At the vdW-DF2 level, UCu2P2O10 [C2/m] shows a calculated energy gap between occupied and unoccupied states of 0.638 eV.
According to GGA-PBEsol, a neutral vacant Sb site (site 2 of 3) in ordered AlAs₀.₂₅Sb₀.₇₅ [#121] (periodic cell with 32 atoms) has a calculated energy gap between occupied and unoccupied states of 0.000 eV.
According to HSEsol, an Ir dopant on a S site (site 2 of 3) in TiS₃ [#11] (1-in-24 replacement) has a calculated energy gap between occupied and unoccupied states of 0.793 eV, a net μ_spin per cell of 1 μ_B and a largest local magnetic moment (spin contribution) of 0.687 μ_B.
According to r²SCAN, a neutral Sn vacancy (site 3 of 5) in Sn5Ge5Si6 [P1] (32-atom cell) has a calculated energy gap between occupied and unoccupied states of 0.000 eV.
At the r²SCAN level, a Sn dopant on a Zn site in stannite Cu₂ZnSiTe₄ [#121] (1-in-4 replacement) shows a calculated energy gap between occupied and unoccupied states of 0.000 eV.
According to r2SCAN-L, Ga₆N₄PAs [#156] has a calculated energy gap between occupied and unoccupied states of 0.000 eV.
At the r²SCAN level, ZnSnSb₂ [#122] shows a calculated energy gap between occupied and unoccupied states of 0.176 eV.
According to HSE, an Au dopant on a Pd site in L12 Pd₃Sn [#221] (1-in-24 replacement) has a calculated energy gap between occupied and unoccupied states of 0.000 eV.
At the GGA-PBEsol level, a neutral Hg-on-S antisite in Hg₄SSeTe₂ [#121] (periodic cell with 32 atoms) shows a calculated energy gap between occupied and unoccupied states of 0.000 eV.
At the N12 level, an As dopant on a Te site (site 2 of 4) in Hg₂ZnSTe₂ [#8] (doped with 8.33% arsenic) shows a calculated energy gap between occupied and unoccupied states of 0.000 eV.
At the SCAN+rVV10 level, an Al dopant on a Cd site (site 2 of 2) in MgCd₂Hg₄Te₇ [#1] (1-in-4 replacement) shows a calculated energy gap between occupied and unoccupied states of 0.000 eV.
At the r2SCAN+D4 level, a neutral Sb self-interstitial in In₃AlP₃Sb [#6] (periodic cell with 32 atoms) (remark: doubtful: the moment doesn't fit the electron count, so bands are partly filled on this k-mesh) shows a calculated energy gap between occupied and unoccupied states of 0.000 eV.
According to r2SCANh, a neutral In vacancy (site 7 of 8) in In8P7Sb [R3m] (48-atom cell) has a calculated energy gap between occupied and unoccupied states of 0.000 eV.
According to r²SCAN, a neutral Cu-on-S antisite in Cu₃TeS₃F [#160] (periodic cell with 32 atoms) has a calculated energy gap between occupied and unoccupied states of 0.000 eV.
According to HSE03, a Sb dopant on a Zn site in Sr₂ZnSi₂O₇ [#113] (1-in-4 replacement) has a calculated energy gap between occupied and unoccupied states of 1.697 eV, a net μ_spin per cell of 1 μ_B and a largest local magnetic moment (spin contribution) of 0.197 μ_B.
At the PBEsol+D3(BJ) level, Sb substituting for Se (site 4 of 4) in Cd3SSe2 [P3m1] (25% Sb) shows a calculated energy gap between occupied and unoccupied states of 0.000 eV.